DFT results

Ta3Nb5N12 [#6] by PET-OMAD-S (machine-learned potential) => formation energy -1.2 eV/atom
NbWMo3 [#107] by vdW-DF2 (remark: doubtful: it includes the strain energy of another functional's geometry) => formation energy 0.0 eV/atom
Sr3Sc2O5Te [#123] by WC (remark: doubtful: it includes the strain energy of another functional's geometry) => formation energy -3.0 eV/atom
RhAsTe [#198] by PET-OMAD-S (machine-learned potential) => formation energy -0.5 eV/atom